First-principles data

[DFT-HSE06] orthorhombic K3Au5Tl in Imma, #74, r2SCAN-relaxed structure, a < c < b: G/A (ballistic) across (111) = 0.201 ×10¹⁵ S/m²
[DFT-r2SCAN] orthorhombic LuB2C in Pbam, #55, r²SCAN geometry, c < a < b setting: G/A (ballistic) across (111) = 0.459 ×10¹⁵ S/m²
[DFT-PBEsol] orthorhombic YRh3Si2 in Imma, #74, r²SCAN geometry, c < a < b setting: G/A (ballistic) across (001) = 0.148 ×10¹⁵ S/m², G/A (ballistic) across (100) = 0.294 ×10¹⁵ S/m², G/A (ballistic) across (010) = 0.145 ×10¹⁵ S/m², G/A (ballistic) across (110) = 0.255 ×10¹⁵ S/m², G/A (ballistic) across (101) = 0.220 ×10¹⁵ S/m², G/A (ballistic) across (011) = 0.150 ×10¹⁵ S/m²
[DFT-PBEsol] Lu4Ni13C4 in Cmmm, r2SCAN structure, axes c < a < b: G/A (ballistic) across (001) = 0.269 ×10¹⁵ S/m², G/A (ballistic) across (100) = 0.288 ×10¹⁵ S/m², G/A (ballistic) across (010) = 0.308 ×10¹⁵ S/m², G/A (ballistic) across (110) = 0.321 ×10¹⁵ S/m², G/A (ballistic) across (101) = 0.275 ×10¹⁵ S/m², G/A (ballistic) across (011) = 0.286 ×10¹⁵ S/m²
[LAK] HgTl in Pm-3m, r2SCAN structure: G/A (ballistic) across (001) = 0.802 ×10¹⁵ S/m², G/A (ballistic) across (110) = 0.836 ×10¹⁵ S/m², G/A (ballistic) across (111) = 0.837 ×10¹⁵ S/m²
[LAK] orthorhombic YPtSn in Pnma, #62, r²SCAN geometry, b < a < c setting: G/A (ballistic) across (001) = 0.326 ×10¹⁵ S/m², G/A (ballistic) across (100) = 0.334 ×10¹⁵ S/m², G/A (ballistic) across (010) = 0.516 ×10¹⁵ S/m², G/A (ballistic) across (110) = 0.465 ×10¹⁵ S/m², G/A (ballistic) across (101) = 0.332 ×10¹⁵ S/m², G/A (ballistic) across (011) = 0.486 ×10¹⁵ S/m²
[DFT-HSE06] Hf2Ga3 in Fdd2, r2SCAN structure, axes c < a < b: G/A (ballistic) across (111) = 0.443 ×10¹⁵ S/m²
[r2SCAN + SOC] orthorhombic ZrBi2 in Pnnm, #58, r²SCAN geometry, c < a < b setting (remark: without dispersion, so weakly bound layers or chains may lie too far apart): G/A (ballistic) across (111) = 0.0837 ×10¹⁵ S/m²
[LAK] Mg2Rh in I4/mmm (remark: not checked against measurements): G/A (ballistic) across (001) = 0.650 ×10¹⁵ S/m², G/A (ballistic) across (100) = 0.554 ×10¹⁵ S/m², G/A (ballistic) across (110) = 0.486 ×10¹⁵ S/m², G/A (ballistic) across (101) = 0.547 ×10¹⁵ S/m², G/A (ballistic) across (111) = 0.506 ×10¹⁵ S/m², average Sharvin conductance per unit area over all plane orientations = 0.567 ×10¹⁵ S/m²
[DFT-PBEsol] B19 MoRh (remark: not checked against measurements; the lattice has imaginary phonons at 295 K in one or more functionals): G/A (ballistic) across (111) = 1.26 ×10¹⁵ S/m², average Sharvin conductance per unit area over all plane orientations = 1.19 ×10¹⁵ S/m²
[TASK] auricupride (Cu3Au) (remark: not checked against measurements): G/A (ballistic) across (001) = 0.816 ×10¹⁵ S/m², G/A (ballistic) across (110) = 0.871 ×10¹⁵ S/m², G/A (ballistic) across (111) = 0.866 ×10¹⁵ S/m², average Sharvin conductance per unit area over all plane orientations = 0.849 ×10¹⁵ S/m²
[r2SCAN + SOC] orthorhombic SrAg in Pnma, #62, r²SCAN geometry, b < c < a setting: G/A (ballistic) across (001) = 0.269 ×10¹⁵ S/m², G/A (ballistic) across (100) = 0.327 ×10¹⁵ S/m², G/A (ballistic) across (010) = 0.356 ×10¹⁵ S/m², G/A (ballistic) across (110) = 0.380 ×10¹⁵ S/m², G/A (ballistic) across (101) = 0.279 ×10¹⁵ S/m², G/A (ballistic) across (011) = 0.337 ×10¹⁵ S/m²
[RPBE] AuCu3-type YIn3 in Pm-3m, #221 (remark: not checked against measurements): G/A (ballistic) across (001) = 0.641 ×10¹⁵ S/m², G/A (ballistic) across (110) = 0.640 ×10¹⁵ S/m², G/A (ballistic) across (111) = 0.630 ×10¹⁵ S/m², average Sharvin conductance per unit area over all plane orientations = 0.642 ×10¹⁵ S/m²
[r2SCAN + SOC] orthorhombic SrCdGe in Pnma, #62, r²SCAN geometry, b < a < c setting (remark: its Fermi surface is small, so slight doping could change this greatly): G/A (ballistic) across (001) = 0.0515 ×10¹⁵ S/m², G/A (ballistic) across (100) = 0.0353 ×10¹⁵ S/m², G/A (ballistic) across (010) = 0.0439 ×10¹⁵ S/m², G/A (ballistic) across (110) = 0.0417 ×10¹⁵ S/m², G/A (ballistic) across (101) = 0.0464 ×10¹⁵ S/m², G/A (ballistic) across (011) = 0.0464 ×10¹⁵ S/m²
[DFT-r2SCAN] La2Ni2In in Pbam, r2SCAN structure, axes c < a < b: G/A (ballistic) across (111) = 0.401 ×10¹⁵ S/m²
[LAK] orthorhombic Sc4NCl6 in Pbam, #55, r²SCAN geometry, c < a < b setting: G/A (ballistic) across (001) = 0.313 ×10¹⁵ S/m², G/A (ballistic) across (100) = 0.0403 ×10¹⁵ S/m², G/A (ballistic) across (010) = 0.0401 ×10¹⁵ S/m², G/A (ballistic) across (110) = 0.0402 ×10¹⁵ S/m², G/A (ballistic) across (101) = 0.300 ×10¹⁵ S/m², G/A (ballistic) across (011) = 0.301 ×10¹⁵ S/m²
[LAK] L12 ScIn3, r2SCAN-relaxed structure: G/A (ballistic) across (001) = 0.631 ×10¹⁵ S/m², G/A (ballistic) across (110) = 0.625 ×10¹⁵ S/m², G/A (ballistic) across (111) = 0.613 ×10¹⁵ S/m²
[RPBE] WAlB in Cmcm (remark: not checked against measurements): G/A (ballistic) across (001) = 0.319 ×10¹⁵ S/m², G/A (ballistic) across (100) = 0.442 ×10¹⁵ S/m², G/A (ballistic) across (010) = 0.197 ×10¹⁵ S/m², G/A (ballistic) across (110) = 0.433 ×10¹⁵ S/m², G/A (ballistic) across (101) = 0.382 ×10¹⁵ S/m², G/A (ballistic) across (011) = 0.314 ×10¹⁵ S/m²
[DFT-HSE06] La3Pd4Si4 in Immm, r2SCAN structure, axes a < b < c: G/A (ballistic) across (111) = 0.489 ×10¹⁵ S/m²
[DFT-r2SCAN] orthorhombic TaRhGe in Pnma, #62, r²SCAN geometry, b < a < c setting: G/A (ballistic) across (111) = 0.123 ×10¹⁵ S/m²
[r2SCAN + SOC] CrB-type NbB (remark: not checked against measurements): G/A (ballistic) across (001) = 0.563 ×10¹⁵ S/m², G/A (ballistic) across (100) = 0.442 ×10¹⁵ S/m², G/A (ballistic) across (010) = 0.553 ×10¹⁵ S/m², G/A (ballistic) across (110) = 0.457 ×10¹⁵ S/m², G/A (ballistic) across (101) = 0.493 ×10¹⁵ S/m², G/A (ballistic) across (011) = 0.563 ×10¹⁵ S/m²
[LAK] tetragonal YPd2Si2 in I4/mmm, #139 (remark: not checked against measurements): G/A (ballistic) across (001) = 0.822 ×10¹⁵ S/m², G/A (ballistic) across (100) = 0.560 ×10¹⁵ S/m², G/A (ballistic) across (110) = 0.543 ×10¹⁵ S/m², G/A (ballistic) across (101) = 0.623 ×10¹⁵ S/m², G/A (ballistic) across (111) = 0.569 ×10¹⁵ S/m², average Sharvin conductance per unit area over all plane orientations = 0.665 ×10¹⁵ S/m²
[DFT-HSE06] hexagonal Ti2P in P-62m, #189, r2SCAN-relaxed structure: G/A (ballistic) across (0001) = 0.321 ×10¹⁵ S/m², G/A (ballistic) across (10-10) = 0.346 ×10¹⁵ S/m², G/A (ballistic) across (11-20) = 0.344 ×10¹⁵ S/m², G/A (ballistic) across (10-11) = 0.326 ×10¹⁵ S/m²
[DFT-r2SCAN] orthorhombic NbIrSi in Pnma, #62, r²SCAN geometry, b < a < c setting: G/A (ballistic) across (001) = 0.138 ×10¹⁵ S/m², G/A (ballistic) across (100) = 0.156 ×10¹⁵ S/m², G/A (ballistic) across (010) = 0.183 ×10¹⁵ S/m², G/A (ballistic) across (110) = 0.176 ×10¹⁵ S/m², G/A (ballistic) across (101) = 0.147 ×10¹⁵ S/m², G/A (ballistic) across (011) = 0.178 ×10¹⁵ S/m²